First-principles data

compound & space group & system & functional & remark & result \\
\hline
As$_{4}$Rh$_{6}$Sr & P-6m2 & Sb-for-As substitution ($\mathrm{Sb_{As}}$) (9-fold site), 1/12 substitution & r2SCAN+SOC & - & density of states within about 0.4 eV of the Fermi level 0.471 states/eV per atom \\
Au$_{3}$MgZn$_{4}$(010) surface & C2/m & film 7.3 angstroms in thickness & HSE06 hybrid DFT & doubtful & work function 3.9 eV \\